Simulation summary

crystal	system	method	remark	Ea from the adsorbed state [eV]	energy of the TS referenced to the separated reactants [eV]	ETS − E_products(ads) [eV]	overall activation barrier including product desorption (maximum energy increase from any state to a subsequent one) [eV]
OH-covered amorphous SiO2 (4.1 nm⁻²)	etch step (*O)Si(OH)3 + H2O(g) + H2O(g) → *OH + H2O(g) + Si(OH)4(g) (H2O breaking the last Si-O back bond, with a second H2O as the proton's relay; once the site has reacted with 1 H2O), at a site where one Si atom starts bonded to O at 1.61, O at 1.62, O at 1.63, O at 1.64 Å, 1.45 nm² cell	r2SCAN+rVV10	this method missed its lab check on barriers; a higher saddle may lie on the way; one patch of a glass that a learned potential made; one site of one small amorphous model; the surface is metastable, as it has a lower form	1.74	0.35	1.39	2.20